Crystal  Space group  Case  Functional  Ionisation energy [eV]
rhombohedral HgGa4As4Se(11-20) surface  R3m, No. 160  -  r2SCAN+rVV10  5.3
CsTaWN4  P-3m1  (0001) surface  r2SCAN+rVV10  2.5
SbF3  Ama2  (100) surface  r2SCAN+rVV10  8.2
tetragonal K2PdSnSe4(100) surface  I4/mcm, No. 140  -  r²SCAN  5.5
CaCu3O4  Pm-3n  (211) surface  r2SCAN+U  5.4
Li2Ge(OH)6  P-3  (0001) surface  r2SCAN+rVV10  5.9
monoclinic BiSc3(BO3)4(11-1) surface  C2/c, No. 15  -  r²SCAN  6.7
(CO2)(TeF6)2  C2/m  (021) surface  r2SCAN+rVV10  9.3